Simulation summary

- SrCaO2 (space group R-3m), +2.4% uniaxial strain along [0001]: LDA (remark: doubtful: the differences between the cells may be largely numerical noise or rounding) electron effective mass 0.53 electron masses
- HfZr2TiN4 (space group P2/m): LDA (remark: doubtful: it includes the strain energy of another functional's geometry) energy relative to the Cmmm order -16.49 meV/atom